Q: What does DFT (PBE) give for monoclinic Sb4Bi3Br3 (space group No. 12)?
A: The density of states within about 0.2 eV of the Fermi level is 0.537 states/eV per atom.

Q: What does revTPSS give for rhombohedral Ni3O2 (space group No. 166)?
A: The density of states within about 0.2 eV of the Fermi level is 0.931 states/eV per atom.

Q: What does DFT (PBE) give for rhombohedral Ti4MoC5 (space group No. 166) ([0001] axis strained uniaxially by +0.5%)?
A: The density of states within about 0.2 eV of the Fermi level is 0.252 states/eV per atom, the energy relative to the unstrained cell is 0.304 meV/atom and the uniaxial stress, positive in tension is 2.191 GPa.

Q: What does revPBE+SOC give for BaAl4 (space group I4/mmm) (+0.75% uniaxial strain along [001])?
A: The density of states within about 0.2 eV of the Fermi level is 0.276 states/eV per atom.

Task: estimate the revPBE result for MnP-type PtSi ([001] axis strained uniaxially by +1%).
Answer: density of states within about 0.2 eV of the Fermi level 0.259 states/eV per atom, energy relative to the unstrained cell 0.940 meV/atom and uniaxial stress, positive in tension 1.738 GPa

Q: What does DFT (PBE) give for cubic GdFeO3 (space group No. 221) (P = 20 GPa)?
A: The density of states within about 0.2 eV of the Fermi level is 0.470 states/eV per atom, the spin polarisation near the Fermi level is -66.99 % and the largest spin moment on one atom is 6.990 μB.

Task: estimate the DFT-LDA result for orthorhombic CdSnSeTe (space group No. 25) (at the lattice parameters of CdZnSeTe).
Answer: density of states within about 0.2 eV of the Fermi level 0.304 states/eV per atom and mean Fermi velocity 4.501 10⁵ m/s

Task: estimate the DFT (PBE) result for La2Ni2Ga3Al (space group Amm2) (-3% biaxial strain in the (010) plane).
Answer: density of states within about 0.2 eV of the Fermi level 0.698 states/eV per atom, energy relative to the unstrained cell 22.37 meV/atom and mean in-plane stress, positive in tension -6.106 GPa

Q: What does r2SCAN meta-GGA give for CoAl3 (space group Pm-3m)?
A: The density of states within about 0.2 eV of the Fermi level is 0.328 states/eV per atom.

Q: What does MS2 give for trigonal AlB3N2Sb2 (space group No. 156) (P = 1 GPa)?
A: The density of states within about 0.2 eV of the Fermi level is 0.215 states/eV per atom.

Q: What does PW91 give for antifluorite Mg2Sn (P = 3 GPa) (remark: doubtful)?
A: The density of states within about 0.2 eV of the Fermi level is 0.065 states/eV per atom.

Q: What does DFT (PBEsol) give for cubic InC (space group No. 225)?
A: The density of states within about 0.2 eV of the Fermi level is 0.512 states/eV per atom, the mean Fermi velocity is 7.871 10⁵ m/s, the shear modulus (Hill average) is 64.32 GPa, the Young's modulus (Hill average) is 167.6 GPa, the elastic constant C11 is 244.2 GPa and the elastic constant C12 is 90.76 GPa.

Task: estimate the DFT (PBEsol) result for rhombohedral Hf2V3N5 (space group No. 166) (biaxially strained by +1.6% in the (0001) plane, cell otherwise fixed).
Answer: density of states within about 0.2 eV of the Fermi level 0.725 states/eV per atom and mean in-plane stress, positive in tension 10.25 GPa

Q: What does r2SCAN meta-GGA give for tetragonal Ba4BiSb (space group No. 107) (biaxially strained by -3% in the (001) plane, cell otherwise fixed) (remark: doubtful)?
A: The density of states within about 0.2 eV of the Fermi level is 0.468 states/eV per atom.

Q: What does r2SCAN meta-GGA give for orthorhombic CdSn3S3Te (space group No. 25) (remark: doubtful)?
A: The density of states within about 0.2 eV of the Fermi level is 0.078 states/eV per atom.

Q: What does DFT (PBE) give for hexagonal MoNiP (space group No. 189) (at the lattice parameters of MnNiP)?
A: The density of states within about 0.2 eV of the Fermi level is 0.709 states/eV per atom.

Q: What does DFT (PBE) give for InAsF4 (space group Cmmm) (on the lattice of AgAsF4)?
A: The density of states within about 0.2 eV of the Fermi level is 0.116 states/eV per atom.

Task: estimate the PBE+rVV10L result for Hf2MoCN2 (space group P3m1).
Answer: density of states within about 0.2 eV of the Fermi level 0.351 states/eV per atom

Task: estimate the MS2 result for orthorhombic HfTa2ZrSi4 (space group No. 25).
Answer: density of states within about 0.2 eV of the Fermi level 0.421 states/eV per atom

Task: estimate the DFT-LDA result for trigonal Al2Cu (space group No. 164).
Answer: density of states within about 0.2 eV of the Fermi level 0.232 states/eV per atom and mean Fermi velocity 10.67 10⁵ m/s

Task: estimate the SCAN result for WMoCo5Ir (space group Amm2).
Answer: density of states within about 0.2 eV of the Fermi level 0.504 states/eV per atom, spin polarisation near the Fermi level 13.24 % and largest spin moment on one atom 1.157 μB

Task: estimate the DFT (PBEsol) result for Cu (space group Fm-3m).
Answer: density of states within about 0.2 eV of the Fermi level 0.296 states/eV per atom and mean Fermi velocity 10.98 10⁵ m/s

Q: What does DFT-LDA give for tetragonal HfNbO4 (space group No. 115) (P = 6 GPa)?
A: The density of states within about 0.2 eV of the Fermi level is 0.653 states/eV per atom.

Task: estimate the WC result for TiV2WN4 (space group Pmm2) (+0.8% biaxial strain in the (001) plane).
Answer: density of states within about 0.2 eV of the Fermi level 0.144 states/eV per atom